Simulation summary

With r2SCAN+rVV10, we obtain for the 180° domain wall on (11-20) in wurtzite SiC (the armchair inversion boundary, at -4% biaxial strain across the polar axis) a mean Si bond length in the bulk-like region of a domain of 1.840 Å, an average bond length of Si at the domain wall of 1.827 Å and a mean bond length about Si atoms at the energy maximum along the wall-migration path of 1.821 Å.